compound	system	functional	remark	result
indium phosphide (InP)	Si(In)–V(P), charge 0, atom: Si with 3 P at 2.34 to 2.35 Å, part of the defect	PBEsol ΔSCF on r2SCAN geometries	such values missed their lab check; one k-point can split like atoms by about 0.3 eV; the frozen core may make Si's shifts 10 to 20% too large	core-level Si 2p binding-energy shift (relative to Si on In's site at charge +1) -1.45 eV
Mg-doped antipolar orthorhombic Pbca HfO₂ with 6.25% Mg on the cation sites and 3.12% charge-compensating O vacancies on the O sites	epitaxially strained to the (111) plane of the polar phase at +2% biaxial strain, in its own lowest-energy orientation, single Hf₃₀Mg₂O₆₂ SQS	DFT-r2SCAN	not checked against measurements	energy relative to the polar Pca21 film 2.9 meV per formula unit